Computed values

[HSE06 fit to orders, Monte Carlo] GdIBr in R3m, rhombohedral, transition: Curie: HSE06 Curie temperature by total-energy mapping = 357 K
[DFT (r2SCAN)] RbAu in P6_3/mmc, hexagonal, (0001) surface plane: ionisation energy = 1.9 eV
[r2SCAN+rVV10] BaBiVO5 in Cm, monoclinic: magnetic moment per atom = 0.0 μB/atom
[DFT (r2SCAN)] AlF in P3, trigonal: ΔE_f = -2.5 eV per atom